First-principles data

Crystal & Symmetry & experiment & Theory & Remark & C44 [GPa] & Polycrystalline Poisson's ratio ν (Hill average) & v$_L$ (polycrystal) [km s⁻¹] & Polycrystalline transverse sound velocity [km s⁻¹] & Elastic Debye temperature θ$_D$ [K] \\
\hline
iron & Fm$\bar{3}$m & Fe (Im-3m): longitudinal speed of sound 5.84 km/s, transverse speed of sound 3200 m/s, or 3.2 km/s; Fe (cubic): Poisson's ratio 0.2945 (298 K); Fe (phase not stated): Debye temperature 470 K (low temperature limit) & DFT (PBE) & doubtful & 241.6 & 0.247 & 7.581 & 4.397 & 666.7 \\